Simulation summary

Task: estimate the HSE06 result for orthorhombic Cs4Cu3AgO4 in #42.
Answer: bulk elastic modulus 24 GPa

Task: estimate the MACE-MPA-0 (machine-learned potential) result for orthorhombic Ag2SiSeTe2(010) in #36 (3.7 Å thick layer).
Answer: surface energy σ 0.14 J/m2

Q: What does r2SCAN give for Cd substituting for Al (12-fold site) in Mn3CoAl4 in P4/mmm (1 in 16)?
A: The energy of substitution is 1.33 eV.

Task: estimate the r2SCAN result for the (010) surface of La8AuZn2 in C2/m (7.8 Å film).
Answer: surface energy σ 0.83 J/m2

Task: estimate the r2SCAN result for a neutral vacancy on the platinum sublattice (VPt) in tetragonal CaPt4Si2 in #136 (28-atom host supercell).
Answer: average nearest-neighbor outward relaxation at the defect site -0.040 Å and largest host-atom relaxation distance 0.142 Å

Task: estimate the MACE-MPA-0 (machine-learned potential) result for a cadmium atom occupying a manganese lattice site (CdMn) in tetragonal MnN (substituted fraction x = 1/16).
Answer: energy of substitution 2.69 eV

Task: estimate the PBEsol result for an ultrathin sheet of FePd2O6 (remark: doubtful).
Answer: vacuum work function 6.81 eV

Q: What does PBEsol give for monoclinic La5As3PSb in #8?
A: The computed energy band gap is 0.00 eV.

Q: What does r2SCAN give for monoclinic AgAlSTe in #9?
A: The electron band mass is 0.18 m0.

Task: estimate the PBEsol result for a neutral vacancy on the zinc sublattice (VZn) (next to 1 Se and 3 Te) in monoclinic Zn5SSe2Te2 in #8 (30-atom supercell, elemental reference states).
Answer: ΔE_f 2.28 eV

Task: estimate the r2SCAN+rVV10 result for a neutral La vacancy in La2Ir3Ga in R-3m (24-atom cell).
Answer: DOS near E_F (about ±0.4 eV) 0.523 states/eV per atom

Task: estimate the r2SCAN result for cementite (Fe3C) in #62.
Answer: magnetic moment per atom 1.75 μ_B/atom
In experiments on it, the saturation moment per atom is 1.2 μB (cementite, 291 K, average per Fe atom at 18 C).